Simulation summary

Crystal & Space group & System & Method & Result \\
\hline
Li2MgIn & Fm-3m & (110) surface, 9.4 Å film & rMS-RPBEl & work function 3.51 eV \\
ScPt5P & P4/mmm & neutral Sc-on-Pt antisite (11-fold site), 28-atom cell & HSE06 & electronic DOS in a window of about ±0.4 eV centered on the Fermi energy 0.229 states/eV per atom \\
TaNi₄Cu & F-43m & neutral vacancy on the copper sublattice, 24-atom simulation cell & r2SCAN+SOC & electronic DOS in a window of about ±0.4 eV centered on the Fermi energy 0.698 states/eV per atom \\
MgZn5Ge3O12 & P1 & - & SevenNet-l3i5 (machine-learned potential) & formation energy from the elements -1.70 eV per atom \\